1. amorphous InGaZnO4 generated with a cooling rate of 3 K/ps, O vacancy holding one H (charge 0; as H on metal; the missing O was bonded to 2 In and 1 Ga; nearest metals Ga at 1.7 Å, In at 2.0 Å, In at 2.4 Å, Ga at 3.3 Å and Zn at 3.4 Å): r²SCAN (remark: not checked against measurements; a learned potential made the glass; it may ionize in a larger cell; this form is never the stable one in HSE06) standard deviation of the whole ESR pattern from In, Ga and H hyperfine splittings 100.1 mT, standard deviation of the whole ESR pattern from In, Ga and H hyperfine splittings (without the nucleus that adds most) 60.5 mT, participation ratio of the spin (as a share of a cell of about 170 atoms) 0.044